DFT results

- amorphous indium gallium zinc oxide with an atomic ratio of In:Ga:Zn = 3:1:1, In atom (bonded to 5 O; 2.92 Å from the defect) at interstitial H (charge -1; as H on metal; nearest metals In at 1.9 Å, In at 2.1 Å, In at 2.9 Å, In at 3.2 Å and In at 3.7 Å): DFT-r2SCAN (remark: such values missed their lab check, which had only other elements; a learned potential made the glass; usually not the lowest form at this charge; includes a lasting rearrangement of the glass) ¹¹⁵In C_Q 158 MHz, quadrupolar asymmetry parameter η$_Q$ 0.83
- amorphous In-Ga-Zn oxide (In:Ga:Zn = 1:3:2), In atom (bonded to 5 O; 2.66 Å from the defect) at an O vacancy (charge +2; the missing O was bonded to 2 In, 1 Ga and 1 Zn; nearest metals Ga at 2.1 Å, In at 2.3 Å, Zn at 2.5 Å, In at 2.7 Å and Ga at 3.6 Å): DFT-r2SCAN (remark: such values missed their lab check, which had only other elements; a learned potential made the glass; includes a lasting rearrangement of the glass) ¹¹⁵In C_Q 428 MHz, quadrupolar asymmetry parameter η$_Q$ 0.77